Task: estimate the r²SCAN on r²SCAN+rVV10 geometries result for reacted AlH3(NEtMe2) (split into C4H13AlN (on Cu) and H (on Cu)) on Cu(111) (clean surface) (adsorption density 1.14 nm⁻²) (remark: other products may be lower).
Answer: adsorbate-modified work function 3.01 eV